First-principles data

rutile ruthenium(IV) oxide by PET-OMat-S (machine-learned potential) -> elastic constant C44 115.8 GPa, Poisson's ratio (Hill average) 0.316